| Formula | Space group | Case | Functional | Remark | Result |
|---|---|---|---|---|---|
| In2La3 | - | slab cut parallel to the (010) plane, ca. 7 Å thick, outermost indium exchanged for lead | v2-sregTM | - | electron work function 3.87 eV |
| I4MgV | No. 166 | Ba atom occupying a Mg lattice site (Ba_Mg), 1 in every 4 substituted | r²SCAN+D3(BJ) | - | total spin magnetic moment of the cell 12 Bohr magnetons; highest spin magnetic moment among all atomic sites 2.845 Bohr magnetons |
| BiC2La6Sb | No. 225 | - | HSE06 hybrid DFT | - | formation energy from the elements -0.64 eV per atom |
| Ag2S2Se2SiZn | No. 1 | - | r2SCAN meta-GGA | - | V/N 22.3 Å³/atom |
| Ru5Si4Ti(110) surface | No. 123 | 4.2 Å thick layer | r²SCAN+SOC | - | mean density of states in a window of roughly ±0.2 eV centred on EF 0.738 states/eV per atom |
| CsF6HgNa(11-20) surface | No. 149 | 8.9 Å thick layer | DFT-LDA | - | EA 7.84 eV |
| AlAs3Ga3P | No. 7 | - | r2SCAN meta-GGA | - | unit-cell edge length a 6.895 Å; b 6.894 Å; c-axis lattice parameter 6.893 Å |
| BaAg5Zn2 | Immm | (010) surface, 3.8 Å film | HSE06 hybrid DFT | doubtful: it includes the strain energy of another functional's geometry | surface energy per unit area 0.75 J/m^2 |
| Ag2SrTe2 | No. 139 | - | GGA-PBEsol | doubtful: it relaxed to a cell whose proportions differ from the given one's by over 8% | incompressibility 50 GPa |
| GeLi4Mg2Si | No. 35 | P atom occupying a Si lattice site (PSi), 1 in every 4 substituted | r2SCAN meta-GGA | doubtful: the moment doesn't fit the electron count, so bands are partly filled on this k-mesh | total spin magnetic moment of the cell 0.778 Bohr magnetons; highest spin magnetic moment among all atomic sites 0.031 Bohr magnetons |
| AgBaMg2Zn | No. 107 | - | HSE06 hybrid DFT | - | calculated electronic band gap 0.00 eV |
| Ag2CdSe2SiTe2 | No. 42 | - | SevenNet-0 (machine-learned potential) | - | lowest zone-centre optic mode frequency (negative when imaginary) 26.55 cm-1 |
| CsF6GeLi | No. 5 | - | r2SCAN meta-GGA | - | V/N 16.6 Å³/atom |
| Pu2O2S | P-3m1 | (11-20) surface, 7.6 Å film | r2SCAN meta-GGA | doubtful: the cell isn't fully relaxed | surface energy per unit area 1.10 J/m^2 |
| Cu2Sb2Se5 | - | neutral Sb monovacancy (VSb) in a sheet, 36 atoms/cell | HSE06 hybrid DFT | doubtful | electron work function 5.83 eV |
| MnSi2(001) surface | No. 139 | 3.7 Å thick layer | DFT-LDA | - | calculated electronic band gap 0.00 eV |
| Ru5Si4Ta(110) surface | No. 123 | 6.2 Å thick layer | HSE06 hybrid DFT | - | mean density of states in a window of roughly ±0.2 eV centred on EF 0.317 states/eV per atom |
| Al2C2Hf3Ta | No. 156 | neutral Hf monovacancy (VHf) (site 1 of 3), 32 atoms/cell | optB88-vdW | - | mean density of states in a window of roughly ±0.4 eV centred on EF 0.361 states/eV per atom |
| Nb3Ta10(010) surface | No. 2 | 16.2 Å thick layer | r²SCAN+SOC | - | mean density of states in a window of roughly ±0.2 eV centred on EF 1.276 states/eV per atom |
| AgBaPdZn | - | slab cut parallel to the (11-20) plane, ca. 9 Å thick, outermost silver exchanged for gold | GGA-PBEsol | - | mean distance to the closest neighbouring atom 2.719 Å; thickness t measured between outermost atomic centres 7.122 Å; nearest-neighbour distance from a substitution site to the rest of the slab 2.613 Å |
| Br2NbO | No. 2 | nanosheet, thickness of 2 layers | TM | doubtful | direction-averaged hole mass mh (harmonic mean) 6.151 m0 |
| Pt2RhY | No. 123 | neutral Pt-on-Y antisite defect (PtY), 32 atoms per supercell, pure elements as reference | GGA-PBEsol | - | energy of formation 3.56 eV |
| ZrTiSi | P4/nmm | (100) surface, 3.8 Å film | BEEF-vdW | - | electron work function 3.84 eV |
| CsTlBr2 | R-3m | neutral Cs-on-Tl antisite, 28-atom cell, from the pure elements | r2SCAN meta-GGA | - | energy of formation -2.08 eV |
| BK2NaP2 | No. 12 | - | HSE06 hybrid DFT | - | calculated width of the largest electronic gap close to EF 2.477 eV; calculated highest occupied to lowest unoccupied eigenvalue gap 2.477 eV |
| CaLa4Te5 | I4/m | neutral N interstitial, 30-atom cell, from the pure elements | PET-OMat-S (machine-learned potential) | - | energy of formation -1.52 eV |
| PtZn3(100) surface | No. 139 | 5.6 Å thick layer | r²SCAN+SOC | doubtful | mean density of states in a window of roughly ±0.2 eV centred on EF 0.316 states/eV per atom |
| K2YSbSe4 | P2/m | - | r2SCAN meta-GGA | - | unit-cell edge length a 7.326 Å; b 4.199 Å; c-axis lattice parameter 7.978 Å |
| BaI6SrTl2 | No. 146 | - | HSE06 hybrid DFT | - | unit-cell edge length a 8.780 Å; c-axis lattice parameter 22.89 Å |
| Ga5InSb6 | No. 146 | - | SCAN+rVV10 | - | calculated highest occupied to lowest unoccupied eigenvalue gap 0.000 eV |
| Al3RhRu3Ti | No. 99 | Mo atom occupying a Ti lattice site (MoTi), 1 in every 4 substituted | r2SCAN meta-GGA | doubtful | energy of substitution 2.05 eV |
| Mo3S2Se4 | No. 8 | nanosheet, thickness of 2 layers | HISS | doubtful | EA 3.86 eV |